Calculated properties

Calculations on the etch step (*Si)2(*SiH)CH + HCl(g) → (*Si)2CH2 + *SiHCl (HCl breaking the C-Si dimer bond; C in place of the reacting Si atom) on silicon (100) surface in the 2×1 reconstruction with one hydrogen atom at each end of every dimer (1.18 nm² cell) with transition-state theory on rev-vdW-DF2//r2SCAN+rVV10 (remark: r2SCAN+rVV10 missed its lab check on barriers) yield a log10 of the forward rate per vacant site (s⁻¹) from the gas at a reactant partial pressure of 1 Torr and 25 °C of -19.1, a log10 of the forward rate per vacant site (s⁻¹) from the gas at a reactant partial pressure of 1 Torr and 250 °C of -9.6, a log10 of the forward rate per vacant site (s⁻¹) from the gas at a reactant partial pressure of 1 Torr and 600 °C of -4.3, a base-10 logarithm of the first-order rate constant in s⁻¹ for reaction of the adsorbed reactant at 25 °C of -13.7 and a base-10 logarithm of the first-order rate constant in s⁻¹ for reaction of the adsorbed reactant at 250 °C of -2.6.
With transition-state theory on HSE06-D3(BJ)//r2SCAN+rVV10 with a ωB97M-V cluster correction, we obtain for the etch step (*O)SiF3 + MeOH(g) → *OH + SiF3(OCH3)(g) (MeOH breaking the last Si-O back bond; once the site has reacted with 2 HF) on amorphous SiO2 surface with a coverage of 4.1 OH/nm² (at the Si that starts bonded to F at 1.56, F at 1.57, F at 1.57 and O at 1.60 Å, whose 1.60 Å bond breaks, 1.45 nm² cell) (remark: r2SCAN+rVV10 missed its lab check on barriers; one patch of a glass that a learned potential made; one site of one small amorphous model; the surface is metastable, as it has a lower form) a log10 of the forward rate per vacant site (s⁻¹) from the gas at a reactant partial pressure of 1 Torr and 25 °C of -8.0, a log10 of the forward rate per vacant site (s⁻¹) from the gas at a reactant partial pressure of 1 Torr and 250 °C of -4.2, a log10 of the forward rate per vacant site (s⁻¹) from the gas at a reactant partial pressure of 1 Torr and 600 °C of -1.9, a base-10 logarithm of the first-order rate constant in s⁻¹ for reaction of the adsorbed reactant at 25 °C of -6.5, a base-10 logarithm of the first-order rate constant in s⁻¹ for reaction of the adsorbed reactant at 250 °C of 2.2 and a base-10 logarithm of the first-order rate constant in s⁻¹ for reaction of the adsorbed reactant at 600 °C of 6.8.